First-principles data

When a free-standing HfO₂ slab (parent phase: cubic Fm-3m, orientation: (111), cation layers: 5) (at +3% biaxial strain, bare, held to its symmetry) is calculated with r2SCAN+rVV10 (remark: not checked against measurements; keeps its phase only while its symmetry is held), the effective coordination number (ECN) in cation layer 1 from the surface, top and bottom averaged is 6.9, the effective coordination number (ECN) in cation layer 2 from the surface, top and bottom averaged is 7.9 and the effective coordination number (ECN) in cation layer 3 from the surface, top and bottom averaged is 7.9. When a freestanding (111)-oriented monoclinic ZrO₂ (P21/c) thin film with a thickness of 5 cation layers (clean surface, 2×1 supercell) is calculated with r2SCAN+rVV10 (remark: not checked against measurements), the effective coordination number (ECN) in cation layer 1 from the surface, top and bottom averaged is 5.5, the effective coordination number (ECN) in cation layer 2 from the surface, top and bottom averaged is 6.7 and the effective coordination number (ECN) in cation layer 3 from the surface, top and bottom averaged is 6.7. When a freestanding (1̄11)-oriented monoclinic Hf₀.₅Zr₀.₅O₂ (P21/c) thin film with a thickness of 5 cation layers (interleaved Hf and Zr planes, top and bottom surfaces each with 5 H₂O adsorbed per 44 Å² cell) is calculated with r2SCAN+rVV10 (remark: not checked against measurements; some molecules are loosely bound and turn easily; sensitive to the arrangement of H), the effective coordination number CN_eff for cation plane 1, starting from the termination with the higher vacuum level is 6.7, the effective coordination number CN_eff for cation plane 2, starting from the termination with the higher vacuum level is 6.8, the effective coordination number CN_eff for cation plane 3, starting from the termination with the higher vacuum level is 6.7, the effective coordination number CN_eff for cation plane 4, starting from the termination with the higher vacuum level is 6.7 and the effective coordination number CN_eff for cation plane 5, starting from the termination with the higher vacuum level is 6.7. We ran r2SCAN+rVV10 on a free-standing (01-12) film of 8 cation layers cut from α (corundum, R-3c) Ga2O3 (indexed on a 5.0 × 5.0 × 13.4 Å cell, bare) (remark: not checked against measurements) and found that its effective coordination number (ECN) in cation layer 1 from the surface, top and bottom averaged is 4.7, its effective coordination number (ECN) in cation layer 2 from the surface, top and bottom averaged is 5.7, its effective coordination number (ECN) in cation layer 3 from the surface, top and bottom averaged is 5.7 and its effective coordination number (ECN) in cation layer 4 from the surface, top and bottom averaged is 5.7.